First-principles data

Calculations on the reaction 2 MoI4(g) + (CH3)2NNH2(g) → Mo2N(s) + CH3NCH2(g) + 3/2 H2(g) + 4 I2(g) with RPBE//rev-vdW-DF2 (remark: this method missed its lab check, putting depositions too far uphill) yield an electronic reaction energy of 2.33 eV, a reaction free energy with each gas at 1 bar (200 °C) of -0.03 eV, a reaction free energy with each gas at 1 bar (300 °C) of -0.42 eV and a reaction free energy with each gas at 1 bar (400 °C) of -0.82 eV.
With r²SCAN+rVV10//rev-vdW-DF2, we obtain for the reaction 2 AlH3(N(CH3)3)(g) + 2 WOCl4(g) → W(s) + WO2Cl2(g) + 2 AlCl3(g) + 2 N(CH3)3(g) + 3 H2(g) (remark: this method missed its lab check, putting depositions too far uphill) an electronic reaction energy of -4.32 eV, a reaction free energy with each gas at 1 bar (200 °C) of -6.99 eV, a reaction free energy with each gas at 1 bar (300 °C) of -7.51 eV and a reaction free energy with each gas at 1 bar (400 °C) of -8.03 eV.
Calculations on the reaction Cu(hfac)(vtms)(g) + 21/8 O3(g) → Cu(s) + vtms(g) + 5/4 CF4(g) + 7/8 CO2(g) + 23/8 CO(g) + 21/8 O2(g) + HF(g) (hfac: hexafluoroacetylacetonate, vtms: vinyltrimethylsilane, SiC5H12) with rev-vdW-DF2 (remark: this method missed its lab check, putting depositions too far uphill) yield an electronic reaction energy of -6.81 eV, a reaction free energy with each gas at 1 bar (200 °C) of -11.55 eV, a reaction free energy with each gas at 1 bar (300 °C) of -12.48 eV and a reaction free energy with each gas at 1 bar (400 °C) of -13.39 eV.
Calculations on the reaction 178/5 CuAl(s) + Cu(hfac)2(g) → 61/15 Cu9Al4(s) + 4/3 Al2O3(s) + 19/6 Al4C3(s) + 4 AlF3(s) + 1/2 CH4(g) (hfac: hexafluoroacetylacetonate) with RPBE//rev-vdW-DF2 (remark: this method missed its lab check, putting depositions too far uphill) yield an electronic reaction energy of -39.83 eV, a reaction free energy with each gas at 1 bar (200 °C) of -38.19 eV, a reaction free energy with each gas at 1 bar (300 °C) of -37.77 eV and a reaction free energy with each gas at 1 bar (400 °C) of -37.40 eV.
With RPBE//rev-vdW-DF2, we obtain for the reaction Pt(CH3)2(CO)2(g) + 5/3 O3(g) → Pt(s) + 2/3 CO2(g) + 2 CO(g) + 5/3 O2(g) + 4/3 CH4(g) + 1/3 H2O(g) (remark: this method missed its lab check, putting depositions too far uphill) an electronic reaction energy of -5.75 eV, a reaction free energy with each gas at 1 bar (200 °C) of -7.86 eV, a reaction free energy with each gas at 1 bar (300 °C) of -8.28 eV and a reaction free energy with each gas at 1 bar (400 °C) of -8.68 eV.
Calculations on the reaction 7.17 W(s) + W(CO)6(g) → 0.1277 W17O47(s) + 6 WC(s) with rev-vdW-DF2 (remark: this method missed its lab check, putting depositions too far uphill) yield an electronic reaction energy of -12.24 eV, a reaction free energy with each gas at 1 bar (200 °C) of -10.44 eV, a reaction free energy with each gas at 1 bar (300 °C) of -10.03 eV and a reaction free energy with each gas at 1 bar (400 °C) of -9.62 eV.
Calculations on the reaction Ni(acac)2(g) + Si2H6(g) → Ni(s) + 2 SiH3OC(CH3)(CHC(CH3)(O))(g) (acac: acetylacetonate) with optB88-vdW//rev-vdW-DF2 (remark: this method missed its lab check, putting depositions too far uphill) yield an electronic reaction energy of -0.92 eV, a reaction free energy with each gas at 1 bar (200 °C) of -0.97 eV, a reaction free energy with each gas at 1 bar (300 °C) of -0.99 eV and a reaction free energy with each gas at 1 bar (400 °C) of -1.01 eV.
With rev-vdW-DF2, we obtain for the reaction Sc(MeCp)3(g) + 1/3 Si3H8(g) → ScSi(s) + 3 cyclo[C(CH2)CHCHCHCH](g) + 17/6 H2(g) (remark: this method missed its lab check, putting depositions too far uphill) an electronic reaction energy of 5.33 eV, a reaction free energy with each gas at 1 bar (200 °C) of 1.91 eV, a reaction free energy with each gas at 1 bar (300 °C) of 1.31 eV and a reaction free energy with each gas at 1 bar (400 °C) of 0.71 eV.
Calculations on the reaction Co(iPr-amd)2(g) + 2 SiH4(g) → CoSi2(s) + 2 CH3CH(CH3)NCCH2(g) + 2 CH3CN(g) + C2H4(g) + 7 H2(g) (iPr-amd: N,N'-diisopropylacetamidinate) with rev-vdW-DF2 (remark: this method missed its lab check, putting depositions too far uphill) yield an electronic reaction energy of 4.43 eV, a reaction free energy with each gas at 1 bar (200 °C) of -2.96 eV, a reaction free energy with each gas at 1 bar (300 °C) of -4.26 eV and a reaction free energy with each gas at 1 bar (400 °C) of -5.57 eV.
Calculations on the reaction Ni(iPr-amd)2(g) + Si2H6(g) → NiSi2(s) + 6 C2H2(g) + 4 HCN(g) + 12 H2(g) (iPr-amd: N,N'-diisopropylacetamidinate) with r²SCAN+rVV10//rev-vdW-DF2 (remark: this method missed its lab check, putting depositions too far uphill) yield an electronic reaction energy of 25.40 eV, a reaction free energy with each gas at 1 bar (200 °C) of 8.90 eV, a reaction free energy with each gas at 1 bar (300 °C) of 6.08 eV and a reaction free energy with each gas at 1 bar (400 °C) of 3.24 eV.
Calculations on the reaction Rh(acac)(CO)2(g) + 3 HCOOH(g) → Rh(s) + 10 CO(g) + 13/2 H2(g) (acac: acetylacetonate) with r²SCAN+rVV10//rev-vdW-DF2 (remark: this method missed its lab check, putting depositions too far uphill) yield an electronic reaction energy of 12.97 eV, a reaction free energy with each gas at 1 bar (200 °C) of 2.81 eV, a reaction free energy with each gas at 1 bar (300 °C) of 1.08 eV and a reaction free energy with each gas at 1 bar (400 °C) of -0.66 eV.
With rev-vdW-DF2, we obtain for the reaction 5 Mo(CO)6(g) + 3 SiCl4(g) + 6 H2(g) → Mo5Si3(s) + 30 CO(g) + 12 HCl(g) (remark: this method missed its lab check, putting depositions too far uphill) an electronic reaction energy of 31.20 eV, a reaction free energy with each gas at 1 bar (200 °C) of 10.06 eV, a reaction free energy with each gas at 1 bar (300 °C) of 5.99 eV and a reaction free energy with each gas at 1 bar (400 °C) of 1.99 eV.